{"formula": "MoSc2Ba3O9", "sg": "P-3m1, no. 164", "case": "conduction electrons", "xc": "r2SCAN + SOC", "highest power factor over relaxation time (300 K) [×10¹⁰ W/(m K² s)]": 28, "highest power factor over relaxation time (600 K) [×10¹⁰ W/(m K² s)]": 43, "highest power factor over relaxation time (900 K) [×10¹⁰ W/(m K² s)]": 46}
{"formula": "cesium silver indium chloride double perovskite", "sg": "Fm-3m, no. 225", "xc": "r2SCAN + SOC", "undoped Seebeck coefficient (900 K) [μV/K]": -400}
{"formula": "TlBiS2", "sg": "R-3m", "case": "holes", "xc": "r2SCAN + SOC", "remark": "The undoped crystal's own electrons and holes change the coefficient by 10 μV/K or more up to 10¹⁸ per cm³ at 300 K, up to 10¹⁹ at 600 K and up to 10¹⁹ at 900 K, and the second set's often at heavier doping and lower temperature too. Those values, of which some even have their sign reversed, hang on the gap, and on giving electrons and holes the same relaxation time. r2SCAN usually makes a gap too narrow. HSE06 gives these bands a gap of 0.27 eV", "Seebeck coefficient at 600 K (doping 1e+18 per cm³) [μV/K]": 57, "Seebeck coefficient at 600 K (doping 1e+19 per cm³) [μV/K]": 211, "Seebeck coefficient at 600 K (doping 1e+20 per cm³) [μV/K]": 155, "Seebeck coefficient at 600 K (doping 1e+21 per cm³) [μV/K]": 88}
{"formula": "PtRb2H6", "sg": "Fm-3m, no. 225", "xc": "r2SCAN", "electronic permittivity": 2.61, "ionic permittivity": 2.52, "refractive index": 1.62, "birefringence": 0.000, "reflectance below the gap": 0.055, "electronic polarisability [Å³ per formula unit]": 12.8}
{"formula": "NbSnScO6", "sg": "P42nm, no. 102", "xc": "r2SCAN", "powder d [pm/V]": 2.63, "largest d with pump and harmonic polarised alike [pm/V]": 3.29, "Miller ratio [pm/V]": 0.047}
{"formula": "MnLa2BaS5", "sg": "I4/mcm, no. 140", "xc": "r2SCAN and HSE06", "electronic permittivity": 6.08, "ionic permittivity": 15.4, "refractive index": 2.47, "birefringence": 0.008, "reflectance below the gap": 0.179, "electronic polarisability [Å³ per formula unit]": 33.4}
{"formula": "CaF2-type uranium dinitride", "case": "p-type carriers", "xc": "r2SCAN + SOC", "remark": "The undoped crystal's own electrons and holes change the coefficient by 10 μV/K or more up to 10¹⁸ per cm³ at 600 K and up to 10²⁰ at 900 K, and the second set's often at heavier doping and lower temperature too. Those values hang on the gap, and on giving electrons and holes the same relaxation time. r2SCAN usually makes a gap too narrow. HSE06 gives these bands a gap of 1.35 eV", "Seebeck coefficient at 900 K (doping 1e+18 per cm³) [μV/K]": 155, "Seebeck coefficient at 900 K (doping 1e+19 per cm³) [μV/K]": 267, "Seebeck coefficient at 900 K (doping 1e+20 per cm³) [μV/K]": 438, "Seebeck coefficient at 900 K (doping 1e+21 per cm³) [μV/K]": 266}
{"formula": "AlSrB3O7", "sg": "Cmme, no. 67", "case": "conduction electrons", "xc": "HSE06 + SOC", "Seebeck coefficient at 300 K (doping 1e+18 per cm³) [μV/K]": -455, "Seebeck coefficient at 300 K (doping 1e+19 per cm³) [μV/K]": -261, "Seebeck coefficient at 300 K (doping 1e+20 per cm³) [μV/K]": -98, "Seebeck coefficient at 300 K (doping 1e+21 per cm³) [μV/K]": -32}
{"formula": "NbO(PO4) (niobium oxyphosphate)", "sg": "P4/n, no. 85", "case": "temp. 600 K", "xc": "r2SCAN", "lattice thermal conductivity (a) [W/(m K)]": 5.3, "lattice thermal conductivity (b) [W/(m K)]": 5.3, "lattice thermal conductivity (c) [W/(m K)]": 3.6}
{"formula": "3R-zirconium dichloride", "xc": "r2SCAN+rVV10", "mean on site force constant (Zr) [N/m]": 245, "mean on site force constant (Cl) [N/m]": 116}
{"formula": "ZrEuS3", "sg": "Pnma, no. 62", "case": "temp. 600 K", "xc": "r2SCAN", "median free path (heat carriers) [nm]": 3.5, "median speed (heat carriers) [km/s]": 2.4, "median lifetime (heat carriers) [ps]": 2.5}
{"formula": "Ta6Sr3Si4O26", "sg": "P-62m, no. 189", "xc": "r2SCAN", "remark": "signs depend on the cell's orientation", "second-harmonic coefficient (d11) [pm/V]": 0.59}
{"formula": "YCuS2", "sg": "P212121", "case": "holes", "xc": "r2SCAN + SOC", "remark": "The undoped crystal's own electrons and holes change the coefficient by 10 μV/K or more up to 10¹⁸ per cm³ at 900 K, and the second set's often at heavier doping and lower temperature too. Those values hang on the gap, and on giving electrons and holes the same relaxation time. r2SCAN usually makes a gap too narrow. HSE06 gives these bands a gap of 2.10 eV", "Seebeck coefficient at 900 K (doping 1e+18 per cm³) [μV/K]": 754, "Seebeck coefficient at 900 K (doping 1e+19 per cm³) [μV/K]": 569, "Seebeck coefficient at 900 K (doping 1e+20 per cm³) [μV/K]": 372, "Seebeck coefficient at 900 K (doping 1e+21 per cm³) [μV/K]": 182}
{"formula": "AuYbSb", "sg": "P63mc, no. 186", "case": "p-type carriers", "xc": "r2SCAN + SOC", "remark": "The undoped crystal's own electrons and holes change the coefficient by 10 μV/K or more up to 10²¹ per cm³ at 300 K, up to 10²¹ at 600 K and up to 10²¹ at 900 K, and the second set's often at heavier doping and lower temperature too. Those values, of which some even have their sign reversed, hang on the overlap, and on giving electrons and holes the same relaxation time. r2SCAN can close a real gap", "Seebeck coefficient at 300 K (doping 1e+18 per cm³) [μV/K]": -61, "Seebeck coefficient at 300 K (doping 1e+19 per cm³) [μV/K]": -61, "Seebeck coefficient at 300 K (doping 1e+20 per cm³) [μV/K]": -61, "Seebeck coefficient at 300 K (doping 1e+21 per cm³) [μV/K]": -46}
{"formula": "V3Sc2O8", "sg": "P-1, no. 2", "xc": "r2SCAN+U", "highest phonon frequency [cm-1]": 771, "highest longitudinal phonon frequency at gamma [cm-1]": 771, "mean phonon frequency [cm-1]": 385, "Debye temperature of the mean phonon frequency [K]": 739, "widest phonon gap [cm-1]": 0, "zero point energy [meV/atom]": 71.6}
{"formula": "Al8Cr4Dy", "sg": "I4/mmm, no. 139", "xc": "r2SCAN", "mean phonon frequency (Dy) [cm-1]": 99, "mean phonon frequency (Cr) [cm-1]": 219, "mean phonon frequency (Al) [cm-1]": 261}